DFT results

Zn₂Pb₄SeTe₅ (Pm, #6) ([100] axis strained by +1%, remaining dimensions unchanged) was studied in GGA-PBE (remark: doubtful), where its electron band mass equals 0.35 mₑ.
Within HSE06@PBE, GeF2 (P212121) is found to have a theoretical E_gap of 5.16 eV.
Within GGA-PBEsol, SnHfGe₂O₈ (Cmm2, #35) (ε_biax = -1.2% in the (010) plane) is found to have an electron band mass of 0.29 mₑ.
HfSnO4 (Cmmm) (-0.8% biaxial strain in the (100) plane) was studied in AM05 (remark: doubtful), where its hole eff. mass (directional harmonic avg.) equals 1.708 mₑ.
Ni₂SrAs₂ (I4/mmm, #139) was studied in GGA-PBE (remark: without LO-TO splitting), where its highest phonon wavenumber at q = 0 (without LO–TO splitting) equals 224 1/cm.
Within rVV10, Si₄CGe₃ (Amm2, #38) (+0.8% strain applied along the [010] axis) (remark: doubtful) is found to have a DOS within ~0.2 eV of EF of 0.124 states/eV per atom.
CaMgAsBr (Pmm2) was studied in GGA-PBEsol, where its frequency of the lowest Γ-point optical mode (negative values denote imaginary frequencies) equals 62.85 1/cm.
CdMg3SeTe3 (Pmm2) was studied in GGA-PBEsol, where its formation energy equals -0.77 eV per atom.
W2TeO9 (Cmmm) (-3.6% uniaxial strain along [100]) was studied in DFT-LDA, where its theoretical E_gap equals 0.48 eV.
In the lab, AgSbSe2 (Fm-3m) shows a formation enthalpy of -91 kJ/mol (298 K, EMF). silver antimony diselenide (AgSbSe₂) (P3m1, #156) was studied in MACE-MPA-0 (machine-learned potential), where its formation energy equals -0.10 eV per atom.
Within GGA-PBE, In₄P₂NSb (Pmm2, #25) is found to have a formation energy of 0.04 eV per atom.
ZnMg₂O₃ (P3̄m1, #164) (ε_biax = -0.8% in the (0001) plane) was studied in GW (G0W0 from PBE), where its theoretical E_gap equals 5.14 eV.